Calculated properties

Y3Ni7Si4 [C2/m] by r²SCAN => density of states at the Fermi level 0.52 per eV per atom
NiSbAs [Pmn21] by r²SCAN => density of states at the Fermi level 0.43 per eV per atom
LiSrMgAu2 [I-4m2] by r²SCAN => density of states at the Fermi level 0.41 per eV per atom
U2CeK2S6 [C2/m] by r²SCAN+rVV10 => density of states at the Fermi level 0.22 per eV per atom